First-principles data

Task: estimate the r2SCAN+rVV10 result for amorphous C$_{63}$B$_{32}$H$_5$ (2.732 g/cc) (remark: a learned potential made the glass; the glass is under strong stress).
Answer: specific heat capacity in the harmonic approximation at 100 K 0.110 J/g·K, specific heat capacity in the harmonic approximation at 150 K 0.270 J/g·K, specific heat capacity in the harmonic approximation at 200 K 0.461 J/g·K, specific heat capacity in the harmonic approximation at 250 K 0.661 J/g·K, specific heat capacity in the harmonic approximation at 300 K 0.852 J/g·K and specific heat capacity in the harmonic approximation at 400 K 1.18 J/g·K

Task: estimate the r2SCAN+rVV10 result for amorphous 68.4ZrO$_2$–31.6Y$_2$O$_3$ (mol%) (remark: a learned potential made the glass).
Answer: specific heat capacity in the harmonic approximation at 100 K 0.185 J/g·K, specific heat capacity in the harmonic approximation at 150 K 0.287 J/g·K, specific heat capacity in the harmonic approximation at 200 K 0.363 J/g·K, specific heat capacity in the harmonic approximation at 250 K 0.417 J/g·K, specific heat capacity in the harmonic approximation at 300 K 0.455 J/g·K and specific heat capacity in the harmonic approximation at 400 K 0.502 J/g·K

Task: estimate the r2SCAN+rVV10 result for amorphous Si88K12 oxide (remark: a learned potential made the glass; the cells have voids).
Answer: specific heat capacity in the harmonic approximation at 500 K 0.950 J/g·K and specific heat capacity in the harmonic approximation at 600 K 1.01 J/g·K

Task: estimate the r2SCAN+rVV10 result for amorphous 24.2Nb$_2$O$_5$–41HfO$_2$–34.8ZrO$_2$ (mol%) (remark: a learned potential made the glass).
Answer: specific heat capacity in the harmonic approximation at 100 K 0.154 J/g·K, specific heat capacity in the harmonic approximation at 150 K 0.235 J/g·K, specific heat capacity in the harmonic approximation at 200 K 0.299 J/g·K, specific heat capacity in the harmonic approximation at 250 K 0.347 J/g·K, specific heat capacity in the harmonic approximation at 300 K 0.382 J/g·K and specific heat capacity in the harmonic approximation at 400 K 0.427 J/g·K